{"formula": "Fe7Sn8(001) surface", "sg": "P2/m, #10", "case": "half a layer of Fe termination above Sn", "xc": "r²SCAN", "specific surface energy [J m⁻²]": 1.00}
{"formula": "Li2O2(001) surface", "sg": "C2/m, #12", "case": "Li termination above O", "xc": "r²SCAN", "specific surface energy [J m⁻²]": 0.35}
{"formula": "Sr2RhO3", "sg": "Immm", "case": "(101) surface, ending in Sr over O", "xc": "r²SCAN", "specific surface energy [J m⁻²]": 1.19}
{"formula": "HfCuSi", "sg": "Pnma", "case": "(210) surface, ending in Si over Hf", "xc": "r²SCAN", "specific surface energy [J m⁻²]": 1.83}
{"formula": "Ba3In2O5F2(001) surface", "sg": "I4/mmm, #139", "case": "F termination above Ba", "xc": "r²SCAN", "specific surface energy [J m⁻²]": 0.34}
{"formula": "C24H22Na2O12P4(001) surface", "sg": "P-1, #2", "case": "Na termination above O", "xc": "r²SCAN+rVV10", "specific surface energy [J m⁻²]": 0.51}
{"formula": "Zr2Pt2GaBi(001) surface", "sg": "I-42d, #122", "case": "half a layer of Pt termination above Zr2GaBi", "xc": "r²SCAN", "specific surface energy [J m⁻²]": 1.81}
{"formula": "La6SiSe3S2(100) surface", "sg": "C2/m, #12", "case": "La2SeS termination above La2SiSe", "xc": "r²SCAN+rVV10", "specific surface energy [J m⁻²]": 0.71}